## gaseous Y(C5Me5)3
PBE0-D3(BJ) results
shortest Y-C bond in the coordination sphere of the central atom: 2.729 Å
longest center-to-ligand Y-C distance: 2.807 Å
central Y atomic charge from intrinsic atomic orbitals: 1.24 e
q_Bader(Y), central atom: 1.94 e

## gaseous Y(EtCp)3⁺, doublet, cation of: tris(ethylcyclopentadienyl)yttrium
ωB97X-D3(BJ) results
length of the shortest bond between central Y and ligand C: 2.573 Å
longest Y–C distance from the central atom to a ligand: 2.840 Å
smallest EtCp-Y-EtCp angle: 117 degrees
largest EtCp-Y-EtCp angle: 126 degrees